First-principles data

RPBE on rescaled r2SCAN geometries predicts that a freestanding 1.79-nm-thick (100)-oriented thin film of nickel disilicide (NiSi2) (Fm-3m, #225) (13-layer slab, Si-terminated on both sides) (remark: this method missed its lab check on elements' work functions) has a work function of 4.67 eV.
PBEsol on r2SCAN geometries gives the antiphase boundary on (110) in CdTe (F-43m) (after sliding sideways from the ideal structure, under 2% tensile biaxial strain in the plane) (remark: not checked against measurements) a fault energy of 846 mJ/m².
transition-state theory on r2SCAN+rVV10 gives F/Cu(111) (single adatom) (remark: this method missed its lab check on barriers) a rate per path of hopping in the easiest direction (25 °C) of 3.7e+10 s⁻¹ and a rate per path of hopping in the easiest direction (100 °C) of 9.3e+10 s⁻¹.
rev-vdW-DF2 predicts that a coherently strained Ir film on bare MgO(100) (remark: the same calculation in r2SCAN+rVV10 missed its lab check on wetting) has an energy per atom to add monolayer 1 from the unstrained bulk metal (negative if it wets) of 3.35 eV, an energy per atom to add monolayer 2 from the unstrained bulk metal of -0.28 eV, an energy per atom to add monolayer 3 from the unstrained bulk metal of 0.23 eV, a change in surface energy from the first monolayer, against the bulk metal of 6.09 J/m² and a binding energy per atom of the first monolayer against free atoms (positive if bound) of 4.36 eV.
LAK on r2SCAN geometries predicts that a Ga atom (bonded to 4 O; 3.36 Å from the defect) at an O vacancy (charge +2; the missing O was bonded to 3 In and 1 Ga; nearest metals Ga at 2.1 Å, In at 2.4 Å, In at 2.6 Å, Ga at 3.2 Å and In at 3.3 Å) in amorphous In-Ga oxide (In:Ga = 2:1) (remark: such values missed their lab check; a learned potential made the glass) has a quadrupole coupling C_Q of ⁷¹Ga of 24.8 MHz.
CCSD(T)//PBE0-D3(BJ) predicts that the gas-phase reaction Si(CH3)3(N(C(CH3)(NCH3))(CH3)) → HMe-amd + Si(CH2)(CH3)2 (HMe-amd: N,N'-dimethylacetamidine) (remark: not checked against measurements) has a reaction enthalpy at 298 K of 264.1 kJ/mol.
rev-vdW-DF2 predicts that CCC adsorbed on Ni-terminated δ-Ni2Si(100) (axes b < a < c) has a net Bader charge on the adsorbate of -1.72 e, a work function change on adsorption (one adsorbate per 1.05 nm²) of 0.21 eV and a highest harmonic wavenumber of the adsorbate of 1559 cm-1.
r2SCAN predicts that a Ga atom (bonded to 4 O; to 5 O without the defect; 2.38 Å from the defect) at interstitial H (charge +1; as a hydroxyl; nearest metals Ga at 2.4 Å, Zn at 2.5 Å, In at 2.5 Å, Zn at 2.7 Å and In at 2.7 Å) in amorphous In-Ga-Zn-O (In:Ga:Zn = 4:2:3) (remark: not checked against measurements; a learned potential made the glass; without the cell's charged background, about 0.2 eV higher per unit of positive charge; with the core hole its sign may differ) has an initial-state Ga 1s binding-energy shift (relative to its element's mean in the defect-free film) of 0.05 eV and an initial-state Ga 1s binding-energy shift (relative to the same atom without the defect) of 0.04 eV.
RPBE ΔSCF on r2SCAN+rVV10 geometries gives a surface Ir atom (bonded to H and 9 Ir, and to Si of the adsorbate; 1.1 Å below the adsorbate-free surface's top heavy atom; one of 3 alike) beside reacted trisilylamine (split into H4NSi3 (on Ir and O) and 5 × H (on Ir)) on Ir(111), with a quarter layer of O in fcc hollows (2×2) (coverage 0.98 per nm²) (remark: its lab check passed, but had no case like this; other products may be lower) a core-level Ir 4f7/2 binding energy (from the Fermi level, calibrated to one measured line) of 60.71 eV and a core-level Ir 4f7/2 binding-energy shift (relative to the substrate's own line) of -0.10 eV.
r2SCAN gives titanium disilicide (TiSi2) (Fddd, #70) (C54-type structure, setting with b < a < c, sheared along [010] on the (001) plane, remaining stresses relaxed to zero) a true shear stress (at 1.4% shear strain) of 1.69 GPa, a true shear stress (at 3.5% shear strain) of 4.14 GPa, a true shear stress (at 7% shear strain) of 7.98 GPa, a true shear stress (at 10.5% shear strain) of 11.8 GPa, a true shear stress (at 14% shear strain) of 15.3 GPa and a true shear stress (at 17.5% shear strain) of 18.5 GPa.
PBE0-D3(BJ) on r2SCAN+rVV10 geometries gives the reaction P-O + NH3 → P-NH2 + H-O of one molecule with one P-O bond in P2O5-SiO2 glass with an atomic ratio Si:P of 8:1 (model composition Si32P4O74) (one scissile bond of 1.59 Å selected for a low-lying transition state, with 4 O around the target P and 2 P around the leaving O, whose other bond is at 132° to it) (remark: the glass is a bond-switching model) a calculated gap of the cell at Γ (before the molecule comes) of 7.79 eV, a calculated gap of the cell at Γ (with the molecule beside it, before it reacts) of 6.67 eV and a calculated gap of the cell at Γ (in the product) of 7.38 eV.
r2SCAN+rVV10 predicts that HfO2 (polar orthorhombic Pca2₁) doped with Ni on 6.25% of the cation sublattice and charge-balanced by vacancies on 3.12% of O sites (fully relaxed Hf30Ni2O62 supercell, one special quasi-random structure) has a volume per cation site of 33.04 Å³, a mean polar displacement of the anions from their fluorite sites of 0.247 Å and a net spin moment of the cell (from a start with parallel spins) of 4 μB.
scalar-relativistic LDA predicts that a single gas-phase pair of neutral Cr and Sr atoms (energies in the center-of-mass system, classical scattering by the repulsive branch of the lowest state identified) (remark: not checked against measurements) has a momentum-transfer cross section (at 100 eV) of 3.85 Å², a momentum-transfer cross section (at 300 eV) of 2.41 Å², a momentum-transfer cross section (at 1000 eV) of 1.30 Å² and a momentum-transfer cross section (at 3000 eV) of 0.649 Å².
r2SCAN gives a Ga atom (bonded to 4 O; to 5 O without the defect; 2.12 Å from the defect) at an O vacancy holding one H (charge +1; as H on metal; the missing O was bonded to 3 Ga; nearest metals Ga at 1.8 Å, Ga at 2.0 Å, Ga at 2.1 Å, Ga at 2.8 Å and Ga at 3.4 Å) in amorphous In-Ga-Zn-O (In:Ga:Zn = 1:4:1) (remark: not checked against measurements; a learned potential made the glass; without the cell's charged background, about 0.2 eV higher per unit of positive charge; with the core hole its sign may differ) an initial-state Ga 1s binding-energy shift (relative to its element's mean in the defect-free film) of 0.66 eV and an initial-state Ga 1s binding-energy shift (relative to the same atom without the defect) of 0.55 eV.
B2GP-PLYP-D3(BJ)//ωB97X-D3(BJ) gives the ionizing electron–IrF(CO) collision producing IrF + CO⁺ + 2e in the gas phase (remark: not checked against measurements; includes a large, rough spin-orbit shift) a thermochemical threshold energy at 0 K of 16.98 eV.
HSE06 predicts that H migration by the interstitial mechanism in monoclinic ZrO2 (P21/c) (path: the lowest for long-range travel within one plane, charge +1) (remark: not checked against measurements) has a migration barrier of 0.48 eV.
ωB97M(2)//PBE0-D3(BJ) gives the gas-phase reaction AlCl3(NCMe) → AlCl3 + MeCN (NCMe: acetonitrile) (remark: this method missed its lab check) a bond dissociation enthalpy at 298 K of 117.3 kJ/mol.
LAK on r2SCAN geometries predicts that an O atom (bonded to 1 In, 1 Ga and 1 Zn; to 2 In, 1 Ga and 1 Zn without the defect; 3.05 Å from the defect) at interstitial H (charge -1; as a hydroxyl; nearest metals Zn at 2.3 Å, Zn at 2.5 Å, Zn at 2.6 Å, In at 2.7 Å and Ga at 3.3 Å) in amorphous InGaZnO4 (remark: such values missed their lab check; a learned potential made the glass; it may ionize in a larger cell; metals trap two of the electrons, and in HSE06 such forms are almost never as stable as charge +1) has a quadrupole coupling C_Q of ¹⁷O of 4.82 MHz.
ωB97X-D3(BJ) gives MoOCl3 + SiH2 → MoO(SiH2Cl)Cl2 (insertion, gas phase) a Mo-Cl distance (broken bond, in the product) of 3.68 Å, a Mo-Cl Mayer bond order (broken bond, in the product) of 0.04, a Mo-Si distance (new bond in the product) of 2.49 Å, a Mo-Si Mayer bond order (new bond in the product) of 0.97, a Si-Cl distance (new bond in the product) of 2.05 Å and a Si-Cl Mayer bond order (new bond in the product) of 1.14.
scalar-relativistic r2SCAN predicts that a single gas-phase pair of neutral Mn and I atoms (spin-polarized (unrestricted), lowest state found) has a net number of unpaired spins (1.3 Å apart) of 4, a net number of unpaired spins (1.4 Å apart) of 4, a net number of unpaired spins (1.5 Å apart) of 4, a net number of unpaired spins (1.6 Å apart) of 4, a net number of unpaired spins (1.8 Å apart) of 4 and a net number of unpaired spins (2 Å apart) of 4.
r2SCAN+rVV10 gives hydroxylated α-Al2O3(0001) (15.3 bridging OH per nm²) with adsorbed IF5 (associative (non-dissociative) adsorption at 0.73 nm⁻²) a shortest bond from adsorbate I to surface O of 2.64 Å and a largest change in I-F bond length on adsorption of 0.066 Å.
r2SCAN + T-matrix and Boltzmann transport predicts that a carbon substitutional on aluminum in aluminium arsenide (AlAs) (defect charge -1, carrier-phonon scattering not included) (remark: this method missed its lab check on dopants that give free carriers; the defect's scattering is probably a little low) has a threshold defect concentration (lowering the lattice thermal conductivity at 300 K by 10%) of 4.6e+18 cm⁻³ and a threshold defect concentration (lowering the lattice thermal conductivity at 300 K by 50%) of 6e+19 cm⁻³.
LAK predicts that GeLaRu (P4/nmm, #129) (r2SCAN-relaxed structure) has a mean Fermi velocity of 3.38 ×10⁵ m/s.
ωB97X-D3(BJ) predicts that gaseous AlClBr2 (name: dibromochloroaluminium) has a Hirshfeld charge on the Al atom of 0.48 e, a Hirshfeld charge on the Cl atom of -0.18 e and a Hirshfeld charge on each Br atom of -0.15 e.